DFT results

According to scalar-relativistic PBE0, an isolated neutral Zn–Lu atom pair (zero of energy at infinitely separated atoms, lowest electronic state obtained) (remark: not checked against measurements) has an energy relative to the separated atoms at R = 0.35 Å of 7562.9 eV, an energy relative to the separated atoms at R = 0.4 Å of 5079.9 eV, an energy relative to the separated atoms at R = 0.45 Å of 3537.3 eV, an energy relative to the separated atoms at R = 0.5 Å of 2532.5 eV, an energy relative to the separated atoms at R = 0.6 Å of 1357.9 eV and an energy relative to the separated atoms at R = 0.7 Å of 739.3 eV.
According to scalar-relativistic PBE0, an isolated neutral Mg–Ge atom pair (zero of energy at infinitely separated atoms, lowest electronic state obtained) (remark: not checked against measurements) has an energy relative to the separated atoms at R = 1.1 Å of 42.13 eV, an energy relative to the separated atoms at R = 1.2 Å of 29.11 eV, an energy relative to the separated atoms at R = 1.3 Å of 20.58 eV, an energy relative to the separated atoms at R = 1.4 Å of 14.72 eV, an energy relative to the separated atoms at R = 1.5 Å of 10.34 eV and an energy relative to the separated atoms at R = 1.6 Å of 7.036 eV.
According to scalar-relativistic Hartree-Fock, an isolated neutral S–Pt atom pair (zero of energy at infinitely separated atoms, lowest electronic state obtained) (remark: not checked against measurements; lacks spin-orbit coupling, which matters here) has an energy relative to the separated atoms at R = 1.6 Å of 4.897 eV, an energy relative to the separated atoms at R = 1.8 Å of 0.069 eV and an energy relative to the separated atoms at R = 2 Å of -1.198 eV.
At the scalar-relativistic MP2 level, an isolated neutral Zn–W atom pair (zero of energy at infinitely separated atoms, lowest electronic state obtained) (remark: not checked against measurements; lacks spin-orbit coupling, which matters here) shows an energy relative to the separated atoms at R = 1 Å of 159.3 eV, an energy relative to the separated atoms at R = 1.1 Å of 99.88 eV, an energy relative to the separated atoms at R = 1.2 Å of 63.72 eV, an energy relative to the separated atoms at R = 1.3 Å of 41.25 eV, an energy relative to the separated atoms at R = 1.4 Å of 27.16 eV and an energy relative to the separated atoms at R = 1.5 Å of 18.08 eV.
According to scalar-relativistic MP2, an isolated neutral S–Tl atom pair (zero of energy at infinitely separated atoms, lowest electronic state obtained) (remark: not checked against measurements) has an energy relative to the separated atoms at R = 0.5 Å of 1859.2 eV, an energy relative to the separated atoms at R = 0.6 Å of 1052.9 eV, an energy relative to the separated atoms at R = 0.7 Å of 631.3 eV, an energy relative to the separated atoms at R = 0.8 Å of 381.6 eV and an energy relative to the separated atoms at R = 0.9 Å of 234.0 eV.
At the scalar-relativistic LDA level, an isolated neutral He–Mn atom pair (zero of energy at infinitely separated atoms, lowest electronic state obtained) (remark: not checked against measurements) shows an energy relative to the separated atoms at R = 0.6 Å of 71.20 eV, an energy relative to the separated atoms at R = 0.7 Å of 43.58 eV, an energy relative to the separated atoms at R = 0.8 Å of 27.25 eV, an energy relative to the separated atoms at R = 0.9 Å of 16.94 eV, an energy relative to the separated atoms at R = 1 Å of 10.59 eV and an energy relative to the separated atoms at R = 1.1 Å of 6.766 eV.
At the scalar-relativistic Hartree-Fock level, an isolated pair of neutral Ar and Hf atoms (lowest electronic state found, relative to the separate atoms) (remark: not checked against measurements; lacks spin-orbit coupling, which matters here) shows an energy relative to the separated atoms at R = 2.8 Å of 0.664 eV, an energy relative to the separated atoms at R = 3 Å of 0.470 eV, an energy relative to the separated atoms at R = 3.25 Å of 0.303 eV and an energy relative to the separated atoms at R = 3.5 Å of 0.191 eV.
According to scalar-relativistic CCSD(T), an isolated neutral Cl–Xe atom pair (zero of energy at infinitely separated atoms, lowest electronic state obtained) (remark: not checked against measurements) has an energy relative to the separated atoms at R = 2.6 Å of 0.314 eV and an energy relative to the separated atoms at R = 2.8 Å of 0.102 eV.